Computed values

| Formula | System | Functional | Remark | E_detach (one atom to an isolated adatom) [eV] |
|---|---|---|---|---|
| supported Sn_4 cluster on bare β-phase Si3N4(0001) | lowest-energy structure found, unreacted with the surface | r2SCAN+rVV10 | this method missed its lab check; the program warned about an electronic state; the surface is metastable, as it has a lower form | 0.35 |